Calculated properties

| crystal | symmetry | theory | band narrowing at EF from r2SCAN to G0W0 [%] | r2SCAN+G0W0 occupied QP bandwidth [eV] | G_0W_0(r²SCAN) QP spectral weight Z at the Fermi energy |
|---|---|---|---|---|---|
| orthorhombic CaNbO3 | - | G0W0 from r2SCAN | 8 | 0.94 | 0.598 |
| HfSe | #187 | G0W0 from r2SCAN | -5 | 9.21 | 0.741 |
| Se2Ta2Te | #11 | G0W0 from r2SCAN | -1 | 7.33 | 0.691 |
| Ba4Bi3O12Pb | #12 | G0W0 from r2SCAN | -10 | 13.96 | 0.659 |